Q: What does r2SCAN+rVV10 give for ZrO2:Sn (6.25 cat%) in the monoclinic P21/c phase (film constrained in plane to the (001) net of the polar phase, biaxially strained by -2%, own lowest-energy orientation, alloy modeled by one Zr30Sn2O64 SQS) (remark: not checked against measurements)?
A: The one third of the trace of the static dielectric tensor at fixed strain is 18.7, the static permittivity normal to the film at fixed strain, with its long axis along the film's normal and its twofold axis in the film's plane is 16.0, the average ion-clamped dielectric constant ε∞ is 4.89, the smallest principal value of εr^S (static) is 15.7, the intermediate principal value of the clamped static dielectric tensor is 19.7 and the highest principal static relative permittivity at constant strain is 20.8.

Q: What does HISS give for Zn_Hf near the a-HfO2/a-In3GaZn2O8 interface (5.4 Å from interface 1 in a-HfO2, coordinated by 6 O) (remark: one site in one model; shallow levels aren't counted)?
A: The stable charge state at the VBM of amorphous In3GaZn2O8 is 0.00 e and the stable charge q with the Fermi energy at the amorphous In3GaZn2O8 conduction-band edge is -2 e.

Q: What does rev-vdW-DF2//r2SCAN+rVV10 give for the reaction O-H* + O-Zr(NEt2)3* → (O)2Zr(NEt2)2* + HNEt2 (later ligand exchange; following O-H* + Zr(NEt2)4 → O-Zr(NEt2)3* + HNEt2; the grafted Zr is bonded to two O of the surface) on hydroxylated m-ZrO2(-111) with 4.5 bridging OH per nm² (1.33 nm² supercell) (remark: not checked against measurements)?
A: The ΔE_rxn,sep at the best site found is 0.49 eV and the ΔE_rxn to the adsorbed products, prior to product desorption is 0.59 eV.

Task: estimate the binary-encounter-Bethe (BEB) theory on G0W0 levels//ωB97X-D3(BJ) result for gaseous TaCl3 (name: tantalum trichloride) (remark: not checked against measurements; a ground state's spin is unsure; spin-contaminated).
Answer: kiz (Maxwellian, Te = 2 eV) 7.7e-16 m³/s, kiz (Maxwellian, Te = 3 eV) 4.7e-15 m³/s, kiz (Maxwellian, Te = 5 eV) 2.6e-14 m³/s and kiz (Maxwellian, Te = 10 eV) 1.2e-13 m³/s

Q: What does LAK on r2SCAN geometries give for a Zn atom (bonded to 4 O; 3.55 Å from the defect) at an O vacancy holding one H (charge +1; as H on metal; the missing O was bonded to 1 In and 2 Ga; nearest metals Ga at 1.6 Å, In at 2.5 Å, Ga at 2.8 Å, Ga at 2.8 Å and In at 3.2 Å) in amorphous In-Ga-Zn-O (In:Ga:Zn = 2:3:1) (remark: such values missed their lab check; a learned potential made the glass; includes a lasting rearrangement of the glass)?
A: The ⁶⁷Zn NQCC (C_Q) is 36.2 MHz.

Task: estimate the harmonic transition-state theory on RPBE//rev-vdW-DF2 result for bond cleavage in CH3CH2I* to yield CH3CHI* and H* on Mo(110) with an acetylacetonate adlayer of 2.3 ligands nm⁻² (1.75 nm² cell, acac: acetylacetonate) (remark: an adsorbed state may be short-lived; the layer has a lower arrangement that the search missed).
Answer: log10 of the reverse reaction rate per site in s⁻¹ at unit coverages and 300 °C 6.8

Q: What does LAK on r2SCAN geometries give for heavily doped AlP (F-43m) with 1.56% substitution of Al by Be ([Be] = 3.8×10²⁰ cm⁻³) (neutral dopants in a periodic supercell, undoped r2SCAN lattice parameters, without SOC) (remark: not checked against measurements)?
A: The impurity scattering potential for holes (rms matrix element times cell volume) at q = 0.50 Å⁻¹ and 0.12 eV from the valence band edge is 32 eV Å³.

Q: What does ωB97M-V/C-PCM//B3LYP-D4 give for Si-O bond cleavage of Si(OH)3-OB(OH)2 (borosilicate glass cluster) by two HF in aqueous solution (associative mechanism, 3 additional explicit waters, preformed etchant complex at 1 mol/L) (remark: this method missed its lab check; in ωB97M-V/SMD it lies below a neighboring minimum, so is no barrier from that side)?
A: The relative Gibbs energy of TS2 (hydrogen transfer, 25 °C, separated reactants as zero) is 29.7 kJ/mol.

Task: estimate the DD-PBE0 on HSE06 geometries result for a Sc–Li defect pair (Sc_Ga–Li_Ga) in wurtzite GaN (charge -1, spin 1/2, about C1 symmetry, nucleus: Li with 4 N at 1.95 to 2.36 Å, part of the defect, 2.36 Å from the atom with the most spin).
Answer: isotropic HFCC of ⁷Li -6.50 MHz, lithium-7 axial hyperfine parameter (A∥ − a_iso)/2 2.68 MHz, e²qQ/h for ⁷Li -0.36 MHz and spin density integrated over the atom's Voronoi cell 0.021 electrons

Q: What does r2SCAN molecular dynamics give for the recoil ejection of HfF2 from the surface of fluorinated monoclinic HfO2(-111), with 18.3 F per nm², then modified (O replaced by 2 F: 2.3 per nm²) (one trajectory at 0 K in a 1.31 nm² cell, HfF2 recoiling as a unit along the outward normal with 10.04 eV, with 5 Hf-F bonds to the surface and Hf 1.52 Å under the highest atom, departing fragment: kicked atoms with clinging ligands, less any broken away) (remark: may be off, as the trajectory didn't conserve energy well)?
A: The elevation gain of the departing fragment at 231.67 fs is 3.52 Å, the elevation gain of the departing fragment at 292.24 fs is 4.00 Å and the elevation gain of the departing fragment at 370.09 fs is 4.50 Å.

Task: estimate the DFT-r2SCAN result for a metal with a share of the trapped electrons at interstitial H (charge -1; with two electrons trapped on metals) in amorphous In-Ga-Zn oxide (In:Ga:Zn = 2:1:2) (remark: such values missed their lab check, which had only other elements; a learned potential made the glass; most sites may ionize in a larger cell; some sites aren't minima in HSE06; most sites include a lasting rearrangement of the glass; most sites are probably less stable than at charge +1).
Answer: ¹¹⁵In C_Q magnitude (mean of 34 In sites) 269 MHz, ¹¹⁵In C_Q magnitude (min. of 34 In sites) 101 MHz, maximum magnitude of the ¹¹⁵In quadrupolar coupling constant C_Q over 34 In sites 425 MHz, 1σ dispersion in the magnitude of C_Q (e²qQ/h) for ¹¹⁵In over 34 indium sites 80 MHz, mean abs(C_Q) of ¹¹⁵In bonded to 3 O (8 sites) 335 MHz and mean abs(C_Q) of ¹¹⁵In bonded to 4 O (16 sites) 245 MHz

Q: What does harmonic transition-state theory on rev-vdW-DF2 give for the reaction Ir(acac)3* → Ir(acac)2* + acac* on Ir(211) precovered with 5.5 NH per nm² (1.82 nm² cell, acac: acetylacetonate) (remark: this method missed its lab check on clean surfaces' barriers; the layer rearranges into a higher form than its reference, and a lower one may exist; the search may have missed a lower arrangement of the layer; DFT didn't follow the whole path; may be too fast, as any rise to the separated fragments isn't counted)?
A: The 200 °C forward rate constant, log10(k/s⁻¹) is -6.5, the 300 °C forward rate constant, log10(k/s⁻¹) is -2.8, the 400 °C forward rate constant, log10(k/s⁻¹) is -0.3 and the log10 of the reactive sticking probability at 300 °C, assuming no blocking by the layer is -13.2.

Task: estimate the LAK on r2SCAN geometries result for an O atom (bonded to 3 Ga; 3.09 Å from the defect) at interstitial H (charge +1; as a hydroxyl; nearest metals Ga at 2.3 Å, Ga at 2.7 Å, In at 2.7 Å, Ga at 2.8 Å and Ga at 2.9 Å) in amorphous In-Ga oxide (In:Ga = 1:2) (remark: such values missed their lab check; a learned potential made the glass; includes a lasting rearrangement of the glass).
Answer: C_Q (e²qQ/h) of ¹⁷O 5.50 MHz

Q: What does DFT-r2SCAN give for interstitial H near the interface of pseudomorphic In0.5Ga0.5P on GaAs(001) (0.4 Å into the GaAs from interface 1, bonded to 1 P at charge +1, bonded to 1 Ga at charge -1) (remark: one site in one model; a metastable level in HSE06; its depth differs with its charge; the same calculation in HSE06 missed its lab check)?
A: The ε(0/-1) − E_VBM, GaAs is 0.30 eV.

Task: estimate the r2SCAN+rVV10 result for Ruddlesden-Popper Sr5Ti4O13 with 2 Pb for Sr in 2 formula units (lowest arrangement found, stress-free, space group P-1, the ideal Ruddlesden-Popper cell's axes a ≤ b) (remark: this method missed its lab check).
Answer: wavenumber of the soft transverse optical phonon polarised along a 53 cm⁻¹, wavenumber of the soft transverse optical phonon polarised along b 59 cm⁻¹, soft-mode frequency (E ∥ c) 66 cm⁻¹, proportion of the ionic dielectric response along a arising from the soft phonon 0.16, fraction of the b-axis ionic permittivity due to the soft mode 0.11 and proportion of the ionic dielectric response along c arising from the soft phonon 0.35

Q: What does r2SCAN molecular dynamics give for one impact of a neutral 25 eV F atom on Si(100)-(2×1) surface with all dimers doubly occupied by Br (one per dimer atom) (straight down the normal, aimed 0.93 Å off the Br atom sitting 2.1 Å above the top and 0.70 Å off the Si atom at the top, slab at 0 K) (remark: one trajectory, not a mean)?
A: The kinetic energy of all atoms neither sputtered nor reflected at the end of the run (582 fs) is 6.53 eV, the change in potential energy ΔU at the end of the trajectory, t = 582 fs is 9.12 eV and the energy transferred to the surrounding solid, modelled by damping, over the full 582 fs trajectory is 9.26 eV.

Q: What does r2SCAN on r2SCAN+rVV10 geometries give for an N atom (bonded to 2 C and Ta, and to Ni of the surface) of intact adsorbed Ta(NtBu)(NEt2)3 on NiSi(010) (clean surface, Pnma indexing, b = shortest axis) (adsorbed at a surface density of 0.44 × 10¹⁴ per cm²) (remark: the thin slab distorts; the surface is metastable, as it has a lower form)?
A: The Q_Bader of N (ground state) is -1.20 e, the Q_Bader of N (final state, incl. core-hole charge) is -1.16 e and the ΔN_Bader of the adsorbate (core-hole state minus ground state, overestimates charge transfer) is 0.52.

Task: estimate the ωB97X-D3(BJ) result for the gas-phase ligand exchange BH(CH3)2 + SiH4 → BH2CH3 + SiH3CH3.
Answer: length of the reacting B–C bond in the first reactant 1.57 Å, B–C Mayer bond order in the first reactant (reacting bond) 1.17, Hirshfeld partial charge on the B atom of the first reactant 0.19 e, length of the reacting Si–H bond in the second reactant 1.48 Å, second-reactant Mayer bond order for the Si–H bond that undergoes reaction 0.96 and Hirshfeld charge of the silicon atom in the second reactant 0.29 e

Task: estimate the rev-vdW-DF2//r2SCAN+rVV10 result for the reaction Al* + 3 F* + 2 CH4(g) → Al vacancy + AlF(CH3)2(g) + 2 HF(g) at a top Al atom (originally bonded to 6 F) on six-coordinate site of α-AlF3(01-12) (1.92 nm² surface cell) (remark: r2SCAN+rVV10 missed its lab check on which materials etch).
Answer: ΔE_rxn per atom removed (overall reaction) 8.44 eV

Q: What does TASK give for Zn_Al near the a-Al2O3/a-InGa3Zn2O8 interface (0.2 Å from interface 2 in a-Al2O3, coordinated by 4 O) (remark: one site in one model; a metastable level in HSE06; the glass itself may hold the carrier; the same calculation in HSE06 missed its lab check)?
A: The thermodynamic transition level ε(0/-1) relative to the valence band maximum of amorphous InGa3Zn2O8 is 0.52 eV.

Task: estimate the DFT-HSE06 result for Zn on the Si site near the a-SiO2/a-InGaZnO4 heterointerface (interface model 2) (1.6 Å into the amorphous SiO2 from interface 2, at a site bonded to 4 O, Fermi level at the VBM of amorphous InGaZnO4, against hcp Zn and Si) (remark: one site in one model; includes a wider rearrangement of the stack; a hybrid's energy for a metal is a doubtful reference; not checked against measurements).
Answer: defect formation energy in charge state -1 8.98 eV

Q: What does r2SCAN+rVV10 give for the band of the Si-H stretch of SiH bonded to three Rh (one mode per cell) at the reacting site before the step SiH3* → SiH2* + H* (earlier: SiH4 dissociates at its bond to H) on clean Rh(111) (cell area 1.0 nm²) (remark: two H had left the Si atom beforehand, which the equation doesn't show)?
A: The average length of the bonds undergoing the stretching vibration is 1.490 Å and the bond-projected interatomic force constant in Cartesian coordinates is 16.5 eV/Å².

Q: What does ωB97X-D3(BJ) give for gaseous NbF5(py)⁺ (doublet, cation of: pentafluoro(pyridine)niobium)?
A: The maximum bond angle θ(F-Nb-N) is 180 degrees.

Task: estimate the DFT-r2SCAN result for a Ga atom (bonded to 4 O; 2.45 Å from the defect) at interstitial H (charge +1; as a hydroxyl; nearest metals Ga at 2.4 Å, Ga at 2.6 Å, Ga at 2.8 Å, In at 3.1 Å and Zn at 3.1 Å) in amorphous In-Ga-Zn-O (In:Ga:Zn = 2:1:1) (remark: not checked against measurements; a learned potential made the glass; without the cell's charged background, about 0.2 eV higher per unit of positive charge; with the core hole its sign may differ).
Answer: initial-state Ga 1s core-level binding energy shift relative to the Ga average in the defect-free film 0.09 eV and ΔEB(Ga 1s, initial state) with respect to the same site in the defect-free cell 0.06 eV

Q: What does a collision-limit estimate on CCSD(T)//PBE0-D3(BJ) with Lindemann falloff give for the gas-phase reaction RhI3 → RhI2 + I (remark: not checked against measurements; a large T1 diagnostic; the program warned about an electronic state; a ground state's spin is unsure; the products need a change of spin)?
A: The log10 of the upper limit to the rate constant in s⁻¹ at 300 °C in 100 Pa of N2 is -4.5.

Q: What does DFT-r2SCAN give for Pt solute in trigonal C1 Ta2 [#164] (chemical potentials bounded by the elemental phases or spontaneous vacancy formation, competing compounds not considered) (remark: not checked against measurements; this route is in doubt)?
A: The Ta-rich equilibrium activation enthalpy of interstitial diffusion, with its most stable site as the zero of energy is 6.72 eV and the C-rich equilibrium activation enthalpy of interstitial diffusion, with its most stable site as the zero of energy is 7.81 eV.

Task: estimate the r2SCAN+rVV10 + harmonic transition-state theory on rescaled r2SCAN geometries and vibrations result for B_i migration in tetragonal Mo1 Si2 [#139] (along [001], the fastest diffusion direction) (remark: not checked against measurements; most of the impurity would be trapped at vacancies, so a measured diffusivity would be lower).
Answer: base-10 logarithm of the diffusivity D (m²/s) at 100 °C -38.9, base-10 logarithm of the diffusivity D (m²/s) at 400 °C -24.2, base-10 logarithm of the diffusivity D (m²/s) at 800 °C -17.4, apparent activation energy of the diffusion coefficient at 400 °C 2.45 eV and common logarithm of the diffusion frequency factor D₀ in m²/s at 400 °C -5.9

Task: estimate the rev-vdW-DF2//r2SCAN+rVV10 result for SiH3(NMe2) adsorbed on β-Si3N4(10-10) with 4.5 NH2 and 4.5 NH per nm² (coverage 0.76 × 10¹⁴ cm⁻², molecular state) (remark: not checked against measurements).
Answer: electronic adsorption energy ΔE_ads, exothermic negative -0.48 eV

Q: What does ωB97M-V/SMD//B3LYP-D4 give for Si–Si bond cleavage in the SiGe cluster model Si(OH)3-Si(SiH3)2GeH3 by HF2⁻ in aqueous solution (3 additional explicit water molecules, 1 M etchant, associative mechanism) (remark: this method missed its lab check)?
A: The relative Gibbs energy of the post-reaction complex (25 °C, separated reactants as zero) is -99.6 kJ/mol.

Task: estimate the DFT (LDA) result for antipolar orthorhombic (Pbca) ZrO2 with Sc on 12.5% of the cation sites and compensating vacancies on 3.12% of the O sites (clamped to the polar phase's (001) plane at -2% biaxial strain, in its own lowest orientation, one quasi-random Zr28Sc4O62 cell) (remark: not checked against measurements).
Answer: shortest cell edge in the pseudocubic setting 4.924 Å, intermediate pseudo-cubic cell parameter 5.045 Å and longest pseudocubic lattice parameter 5.199 Å

Q: What does HISS give for a P–As defect pair (P_Ge–As_Ge) in Ge-I (M_tot = 0 μ_B at q = +2, M_tot = 1 μ_B at q = +1) (remark: the pair isn't bound at some charges; such barriers missed their lab check, and real ones can be far lower)?
A: The ΔEb for hole capture, q = +1 (classical, from potential energy curves along the configuration coordinate) is 0.00 eV.

Task: estimate the DFT-r2SCAN result for Co on the Sn site (Co_Sn) in cassiterite (SnO2) (most stable geometry for each charge state) (remark: not checked against measurements).
Answer: relaxation volume in charge state -1 with the Fermi level at the valence band maximum -3.6 Å³ and relaxation volume of the defect with charge -1, electron chemical potential at the CBM -12.2 Å³